First-principles data

r2SCAN run on SiTe [#36] finished: EPC constant λ at an n-type doping level of 0.05 electrons/atom (r2SCAN) = 1.98, ω_log (r2SCAN, electron doping of 0.05 e/atom) = 4.3 meV, r2SCAN superconducting transition temperature from anisotropic theory with 0.05 added electrons per atom = 8.5 K, r2SCAN superconducting transition temperature at a doping of 0.05 electrons per atom = 8.3 K